Calculations on the Te_{O} defect in m-ZrO2 (O site in a shell of 4 Zr, mean radius 2.21 Å, charge states +4 and +3 with net moments of 0 μB and 1 μB respectively) with r2SCAN (remark: it has rearranged away from the named sites; one charge is never the lowest (negative U); such values missed their lab check) yield an energy released on relaxing charge state +4 from the equilibrium geometry of charge state +3 to its own of 1.42 eV, a S (q = +4, from the q = +3 geometry) of 40, a 1D effective phonon energy ħΩ, charge +4, +4/+3 CCD of 32 meV, an energy released on relaxing charge state +3 from the equilibrium geometry of charge state +4 to its own of 1.23 eV, a S (q = +3, from the q = +4 geometry) of 41 and a 1D effective phonon energy ħΩ, charge +3, +4/+3 CCD of 25 meV.
Calculations on Fe on In's site in bixbyite In2O3 (Ia-3) (on the In site with 6 O neighbours at a mean 2.19 Å, net spin 4 μB at charge +1 and 5 μB at charge 0) with DD-r²SCAN (remark: such values missed their lab check) yield an energy released on relaxing charge state +1 from the equilibrium geometry of charge state 0 to its own of 0.76 eV, a S (q = +1, from the q = 0 geometry) of 19, a 1D effective phonon energy ħΩ, charge +1, +1/0 CCD of 34 meV, an energy released on relaxing charge state 0 from the equilibrium geometry of charge state +1 to its own of 1.03 eV, a S (q = 0, from the q = +1 geometry) of 25 and a 1D effective phonon energy ħΩ, charge 0, +1/0 CCD of 37 meV.
Calculations on Bi on Ge's site next to a vacancy of Ge in diamond-cubic Ge (Fd-3m) (net spin 1 μB at charge -2 and 0 μB at charge -3) with r2SCAN (remark: depends on the cell's size; one charge would lose its carrier to a band; such values missed their lab check) yield an energy released on relaxing charge state -2 from the equilibrium geometry of charge state -3 to its own of 0.03 eV, a S (q = -2, from the q = -3 geometry) of 2.1, a 1D effective phonon energy ħΩ, charge -2, -2/-3 CCD of 12 meV, an energy released on relaxing charge state -3 from the equilibrium geometry of charge state -2 to its own of 0.03 eV, a S (q = -3, from the q = -2 geometry) of 2.3 and a 1D effective phonon energy ħΩ, charge -3, -2/-3 CCD of 13 meV.
With DD-r²SCAN, we obtain for interstitial Ir in monoclinic HfO2 (P21/c) (net spin 0 μB at charge +3 and 1 μB at charge +2) (remark: a lower electronic state was found; such values missed their lab check) an energy released on relaxing charge state +3 from the equilibrium geometry of charge state +2 to its own of 1.98 eV, a S (q = +3, from the q = +2 geometry) of 48, a 1D effective phonon energy ħΩ, charge +3, +3/+2 CCD of 38 meV, an energy released on relaxing charge state +2 from the equilibrium geometry of charge state +3 to its own of 2.67 eV, a S (q = +2, from the q = +3 geometry) of 67 and a 1D effective phonon energy ħΩ, charge +2, +3/+2 CCD of 38 meV.
With r2SCAN, we obtain for interstitial As in diamond cubic Si (Fd-3m) (net spin 0 μB at charge +1 and 1 μB at charge 0) (remark: such values missed their lab check) an energy released on relaxing charge state +1 from the equilibrium geometry of charge state 0 to its own of 0.24 eV and an energy released on relaxing charge state 0 from the equilibrium geometry of charge state +1 to its own of 0.28 eV.
Calculations on the N_{i} defect in GaN (overall spin moment 2 μB when the defect charge is +1, 1 μB when it is 0) with r2SCAN (remark: such values missed their lab check) yield an energy released on relaxing charge state +1 from the equilibrium geometry of charge state 0 to its own of 0.95 eV, a S (q = +1, from the q = 0 geometry) of 27, a 1D effective phonon energy ħΩ, charge +1, +1/0 CCD of 31 meV, an energy released on relaxing charge state 0 from the equilibrium geometry of charge state +1 to its own of 0.81 eV, a S (q = 0, from the q = +1 geometry) of 22 and a 1D effective phonon energy ħΩ, charge 0, +1/0 CCD of 33 meV.
With DD-r²SCAN, we obtain for the S_{N} defect in β-Si3N4 (#176) (N site in a shell of 3 Si, mean radius 1.73 Å, charge states +1 and 0 with net moments of 0 μB and 1 μB respectively) (remark: one charge is never the lowest (negative U); such values missed their lab check) an energy released on relaxing charge state +1 from the equilibrium geometry of charge state 0 to its own of 2.80 eV and an energy released on relaxing charge state 0 from the equilibrium geometry of charge state +1 to its own of 1.95 eV.
Calculations on the v_{Zr} defect in HfZrO4 (#7) (total magnetic moment 0 μB for q = -2 and 1 μB for q = -3, metastable configuration at q = -2) with r2SCAN (remark: a lower electronic state was found; one charge is never the lowest (negative U); from an extrapolated curve; such values missed their lab check) yield an energy released on relaxing charge state -3 from the equilibrium geometry of charge state -2 to its own of 3.83 eV and a S (q = -3, from the q = -2 geometry) of 120.
Calculations on a vacancy of Si in zinc-blende SiGe (F-43m) (an ordered alloy, net spin 2 μB at charge -2 and 1 μB at charge -3) with DD-r²SCAN (remark: the spin is unsure; such values missed their lab check) yield an energy released on relaxing charge state -2 from the equilibrium geometry of charge state -3 to its own of 0.12 eV, a S (q = -2, from the q = -3 geometry) of 8.8, a 1D effective phonon energy ħΩ, charge -2, -2/-3 CCD of 14 meV, an energy released on relaxing charge state -3 from the equilibrium geometry of charge state -2 to its own of 0.13 eV, a S (q = -3, from the q = -2 geometry) of 9.2 and a 1D effective phonon energy ħΩ, charge -3, -2/-3 CCD of 14 meV.
Calculations on the N_{O} defect in monoclinic Ga2O3 (3-fold Ga-coordinated O site, mean distance 1.87 Å, total magnetic moment 1 μB for q = 0 and 0 μB for q = -1, metastable configuration for q = -1) with r2SCAN (remark: such values missed their lab check) yield an energy released on relaxing charge state 0 from the equilibrium geometry of charge state -1 to its own of 1.01 eV, a S (q = 0, from the q = -1 geometry) of 21, a 1D effective phonon energy ħΩ, charge 0, 0/-1 CCD of 40 meV, an energy released on relaxing charge state -1 from the equilibrium geometry of charge state 0 to its own of 1.03 eV, a S (q = -1, from the q = 0 geometry) of 21 and a 1D effective phonon energy ħΩ, charge -1, 0/-1 CCD of 42 meV.
Calculations on the Li_{i} defect in α-quartz SiO2 (#154) (overall spin moment 0 μB when the defect charge is +1, 1 μB when it is 0) with r2SCAN (remark: one charge is never the lowest (negative U); such values missed their lab check) yield an energy released on relaxing charge state +1 from the equilibrium geometry of charge state 0 to its own of 2.97 eV, a S (q = +1, from the q = 0 geometry) of 79, a 1D effective phonon energy ħΩ, charge +1, +1/0 CCD of 35 meV, a 1D effective phonon energy ħΩ, charge 0, +1/0 CCD of 36 meV and an emission FWHM at 0 K for hole capture in charge state 0 of 0.82 eV.
With DD-r²SCAN, we obtain for the Ag_{Si} defect in 4H-SiC (Si(h) site, total magnetization 1 μ_B (q = -2) and 0 μ_B (q = -3), metastable structure at q = -3) (remark: such values missed their lab check) an energy released on relaxing charge state -2 from the equilibrium geometry of charge state -3 to its own of 0.27 eV, a S (q = -2, from the q = -3 geometry) of 3.6, a 1D effective phonon energy ħΩ, charge -2, -2/-3 CCD of 64 meV, an energy released on relaxing charge state -3 from the equilibrium geometry of charge state -2 to its own of 0.28 eV, a S (q = -3, from the q = -2 geometry) of 3.6 and a 1D effective phonon energy ħΩ, charge -3, -2/-3 CCD of 67 meV.
With r2SCAN, we obtain for Sb on Al's site in α-Al2O3 (R-3c) (net spin 0 μB at charge +2 and 1 μB at charge +1) (remark: one charge is never the lowest (negative U); such values missed their lab check) an energy released on relaxing charge state +2 from the equilibrium geometry of charge state +1 to its own of 1.78 eV, a S (q = +2, from the q = +1 geometry) of 32, a 1D effective phonon energy ħΩ, charge +2, +2/+1 CCD of 49 meV, an energy released on relaxing charge state +1 from the equilibrium geometry of charge state +2 to its own of 1.93 eV, a S (q = +1, from the q = +2 geometry) of 35 and a 1D effective phonon energy ħΩ, charge +1, +2/+1 CCD of 49 meV.
Calculations on the N_{O} defect in InGaZnO4 (#10) (ordered-cation cell, O site, neighbours 3 In + 1 Zn, d_avg = 2.12 Å, M = 1 μB (q = +4), M = 2 μB (q = +3), metastable at q = +3) with HSE06 (remark: it has rearranged away from the named sites; one charge is never the lowest (negative U); an unsure charge correction; such values missed their lab check) yield an energy released on relaxing charge state +4 from the equilibrium geometry of charge state +3 to its own of 1.05 eV, a S (q = +4, from the q = +3 geometry) of 46, a 1D effective phonon energy ħΩ, charge +4, +4/+3 CCD of 19 meV, a 1D effective phonon energy ħΩ, charge +3, +4/+3 CCD of 17 meV and an emission FWHM at 0 K for hole capture in charge state +3 of 0.43 eV.
Calculations on the H_{i} defect in AlN (total magnetic moment 0 μB for q = +1 and 1 μB for q = 0, metastable configuration at q = 0) with DD-r²SCAN (remark: one charge is never the lowest (negative U); from an extrapolated curve; such values missed their lab check) yield an energy released on relaxing charge state 0 from the equilibrium geometry of charge state +1 to its own of 1.41 eV and a S (q = 0, from the q = +1 geometry) of 31.
With HSE06, we obtain for the v_{Si} defect in zircon-type HfSiO4 (total magnetic moment 1 μB for q = -3 and 0 μB for q = -4, metastable configuration at q = -3) (remark: one charge is never the lowest (negative U); an unsure charge correction; such values missed their lab check) an energy released on relaxing charge state -3 from the equilibrium geometry of charge state -4 to its own of 0.96 eV, a S (q = -3, from the q = -4 geometry) of 30, a 1D effective phonon energy ħΩ, charge -3, -3/-4 CCD of 25 meV, an energy released on relaxing charge state -4 from the equilibrium geometry of charge state -3 to its own of 1.49 eV, a S (q = -4, from the q = -3 geometry) of 42 and a 1D effective phonon energy ħΩ, charge -4, -3/-4 CCD of 30 meV.
With HISS, we obtain for the Os_{C} defect in cubic diamond (C) (overall spin moment 1 μB when the defect charge is +1, 0 μB when it is 0) (remark: such values missed their lab check) an energy released on relaxing charge state +1 from the equilibrium geometry of charge state 0 to its own of 0.04 eV, a S (q = +1, from the q = 0 geometry) of 0.45, a 1D effective phonon energy ħΩ, charge +1, +1/0 CCD of 96 meV, an energy released on relaxing charge state 0 from the equilibrium geometry of charge state +1 to its own of 0.05 eV, a S (q = 0, from the q = +1 geometry) of 0.47 and a 1D effective phonon energy ħΩ, charge 0, +1/0 CCD of 101 meV.
With DD-r²SCAN, we obtain for the Ag_{Zn} defect in ZnO (overall spin moment 2 μB when the defect charge is +1, 1 μB when it is 0) (remark: such values missed their lab check) an energy released on relaxing charge state +1 from the equilibrium geometry of charge state 0 to its own of 0.54 eV, a S (q = +1, from the q = 0 geometry) of 19, a 1D effective phonon energy ħΩ, charge +1, +1/0 CCD of 20 meV, an energy released on relaxing charge state 0 from the equilibrium geometry of charge state +1 to its own of 0.65 eV, a S (q = 0, from the q = +1 geometry) of 22 and a 1D effective phonon energy ħΩ, charge 0, +1/0 CCD of 23 meV.